Computed values

HSE12 gives GaOSr3 in Pm-3m a cell volume per atom of 26.9 Å³ per atom.
r2SCAN+rVV10 predicts that a Mo-on-Bi substitution (Mo_Bi) in skippenite (Bi2Se2Te) (1 in 14) has a lattice parameter a of 4.211 angstrom, a cell length c of 29.68 angstrom, an average bond length at the dopant site (6 nearest neighbors) of 2.763 angstrom and an atomic volume change ΔΩ/Ω_0 of -1.607 %.
r2SCAN predicts that MnP-type molybdenum monoarsenide has a density of states within about 0.4 eV of the Fermi energy of 0.604 states/eV per atom, a G_H of 87.28 GPa, a Hill-averaged Young's modulus of 225.2 GPa, a ν_VRH of 0.290, a longitudinal wave speed c_L in a polycrystal of 5.818 km s⁻¹ and an aggregate shear-wave velocity V_S of 3.163 km s⁻¹.
HSE06 gives a neutral Zn vacancy (V_Zn) (site 2 of 2) in Ca4InZn3 in I4/mmm (32-atom cell, from the pure elements) (remark: doubtful: it includes the strain energy of another functional's geometry) an E_form of 0.83 eV.
r2SCAN gives a S-on-C substitution (S_C) in AlC2Zr3 MAX phase (1 in 12) a density of states within about 0.4 eV of the Fermi energy of 0.286 states/eV per atom.
vdW-DF3-opt2 predicts that Cd2Si2PAs3 in C2 has a hole effective mass m_h* harmonically averaged over directions of 0.122 m₀.
r2SCAN+rVV10 predicts that a Co-on-Cu substitution (Co_Cu) (site 2 of 3) in AlCa2Cu4Ge3 in C222 (1 in 12) (remark: doubtful: it includes the strain energy of another functional's geometry) has a substitution energy E_sub of 0.10 eV.
r2SCAN predicts that CoInNiSb in P21 has an E_form of 0.15 eV/atom.
SOGGA predicts that Cl6Mn2Pb in P-31m has a net magnetic moment μ of 1.11 μ_B/atom.
r2SCAN+rVV10 gives a P-on-Se substitution (P_Se) (site 2 of 9) in a sheet of HfSSe9Sn4 (1 in 18) (remark: doubtful) a vacuum work function of 6.12 eV.
r2SCAN predicts that a (10-10) film of PrCd2 (about 9 Å thick, with Li for the outermost Cd) has a vacuum work function of 3.38 eV.
r2SCAN+rVV10 gives MAX-phase CGaV2 a density of states within about 0.4 eV of the Fermi energy of 0.555 states/eV per atom.
PBEsol gives Ta substituting for Sb in Cu3SbS4 in Pmn21 (1 in 4) a density of states within about 0.4 eV of the Fermi energy of 0.252 states/eV per atom.
PBEsol gives a neutral native Se interstitial (Se_i) in MgSe2Te4Zn5 in P3m1 (36-atom cell, from the pure elements) an E_form of 1.00 eV.
r2SCAN gives a Pd-on-Cu substitution (Pd_Cu) in Ba3Cu2O5S2Sc2 in I4/mmm (1 in 4) a lattice parameter a of 4.144 angstrom, a cell length c of 27.37 angstrom, an average bond length at the dopant site (4 nearest neighbors) of 2.537 angstrom and an atomic volume change ΔΩ/Ω_0 of 0.795 %.
PBEsol+DMFT gives a Sc-on-Ca substitution (Sc_Ca) in BaCaFeO6Sr in F-43m (1 in 4) a largest screened d-shell local moment in the paramagnetic phase of 2.698 μB and a maximum short-time (τ = 0) d-shell moment of 3.007 μB.
HSE06 gives At5Cs2Li3 in C2/m a theoretical min. direct gap of 3.712 eV.
BEEF-vdW predicts that the (11-20) surface of Co2Ag3Cu in P3m1 (8.1 Å film) has a density of states within about 0.2 eV of the Fermi energy of 0.750 states/eV per atom, a spin polarisation near the Fermi level of -57.87 % and a largest on-site spin moment of 1.765 μB.
PET-MAD-S 1.6 (machine-learned potential) predicts that Mg2Pb3S3Se2 in R-3m has a cell volume per atom of 24.1 Å³ per atom.
r2SCAN predicts that PbS5Sn4 (1 0 0) in I4 (4.6 Å film) has a specific surface energy of 0.23 J m⁻².
r2SCAN+D3(BJ)-ATM gives an In-on-Sr substitution (In_Sr) in α-strontium metatantalate (1 in 4) a M_tot per cell of 1 μB and a largest on-site spin moment of 0.311 μB.
MACE-MPA-0 (machine-learned potential) predicts that TaVW4 in P4/mmm has a G_H of 107.6 GPa, a Hill-averaged Young's modulus of 290.3 GPa, a C11 of 516.3 GPa, a C12 of 211.6 GPa, a C13 of 225.3 GPa and a C33 of 531.1 GPa.
r2SCAN predicts that CSb2Ti6 (1 0 1) in Fm-3m (19.1 Å film) has a specific surface energy of 1.41 J m⁻².
rMS-RPBEl predicts that Si6C5Ge in Pm has a density of states within about 0.4 eV of the Fermi energy of 0.077 states/eV per atom.
PBEsol gives Al3Ga2N5 (0 0 1) in I4/mmm (10.3 Å film) an EA of 2.46 eV.
LDA gives a neutral Zn-on-In antisite (Zn_In) in InY2Zn2 in P4/mbm (30-atom cell) a density of states within about 0.4 eV of the Fermi energy of 0.816 states/eV per atom.
PBEsol predicts that a Pb-on-Al substitution (Pb_Al) in AgAlGeO4 in I-4 (1 in 5) has a substitution energy E_sub of 6.13 eV.
PBEsol gives a Ge-on-O substitution (Ge_O) in cupric oxide (CuO) in P42/mmc (1 in 16) a density of states within about 0.4 eV of the Fermi energy of 0.511 states/eV per atom.
PBEsol predicts that a neutral native K interstitial (K_i) in I6KMnSb in P312 (27-atom cell) has a theoretical largest spacing between adjacent energy levels near the Fermi level of 1.496 eV.
MVS predicts that Pb3Se5Sn2 (11-20) in R-3m (8.5 Å film) has a theoretical bandgap energy of 1.26 eV.
HSE06 predicts that a film with its surfaces parallel to the (110) planes of BiGaSn (about 12 Å thick) (remark: doubtful) has a vacuum work function of 4.04 eV.
HSEsol gives BeSe2Zn (0 1 0) in Pmn21 (7.6 Å film) (remark: doubtful: it includes the strain energy of another functional's geometry) a specific surface energy of 0.48 J m⁻².